Computed values

formula; symmetry; theory; result
VOBrCl; C2; r²SCAN+U+rVV10; "m_e*[010] 0.72 mₑ; c-axis electron effective mass 34 mₑ"
PtSbS4; C2/m; r²SCAN+rVV10; volume per atom 21.2 Å³ per atom
C₁₀H₁₂ClNO; P-1, No. 2; r²SCAN+rVV10 shifted to the HSE06 gap; "refractive index for 589 nm light polarised at an angle of 41° to the b-axis 1.58; RI at 589 nm (vibration direction 37° from a) 1.82; refractive index at 53° from [001] at a wavelength of 589 nm 1.90"
calcium zirconium tantalum nitride Ca₂ZrTaN₄; P2/m, No. 10; r2SCAN; compression modulus 194 GPa
mercury niobium bromide Hg₂NbBr₅; I4mm, No. 107; r²SCAN+rVV10; volume per atom 32.1 Å³ per atom
bismuth molybdenum sulfide BiMoS; C2/m, No. 12; r²SCAN+rVV10; resistivity–mean free path product along the worst axis 53.1 ×10⁻¹⁶ Ω m²
Sc-Ir-Ga-Al compound ScIrGaAl₄; P4/mmm, No. 123; r2SCAN; "reflectance at 450 nm 51 %; reflectance at 550 nm 50 %; reflectance at 633 nm 50 %; reflectance at 650 nm 49 %"
barium protactinium plutonium oxide Ba₂PaPuO₆; P2₁/c, No. 14; r²SCAN+U; E_f -3.60 eV per atom
zirconium vanadium silicide ZrVSi; P4/nmm, No. 129; r2SCAN; DOS at the Fermi level 0.43 per eV per atom
C₁₀H₁₂ClNO₃; P2₁, No. 4; r²SCAN+rVV10 shifted to the HSE06 gap; "photon energy at which the direct absorption coefficient reaches 1 μm⁻¹ 4.75 eV; theoretical absorption threshold measured from the band-gap energy 0.00 eV; photon energy at which the direct absorption coefficient reaches 10 μm⁻¹ 5.31 eV; direct-transition absorption coefficient α(589 nm) 0.00 per μm; limiting efficiency of a 0.5-micrometre-thick solar cell based on the direct absorption spectrum 0.0 %"
Na3CeRh2Se6; C2/m; r2SCAN; "mean Na Bader volume 9.8 Å³; mean Ce Bader volume 20.3 Å³; mean Rh Bader volume 16.0 Å³; mean Se Bader volume 31.2 Å³"
hafnium zirconium antimonide HfZrSb; I4/mmm, No. 139; r2SCAN; volume per atom 22.3 Å³ per atom